DFT results

| Crystal | Functional | Remark | Energy of formation from CH4(g), NH3(g) and H2(g) [eV] |
|---|---|---|---|
| CH2NH2 adsorbed on Ti5Si3(0001) exposing both Si and Ti atoms | r2SCAN+rVV10//rev-vdW-DF2 | the same calculation in rev-vdW-DF2 missed its lab check; run without spin, with rev-vdW-DF2's change with spin added; the program warned about an electronic state | -0.82 |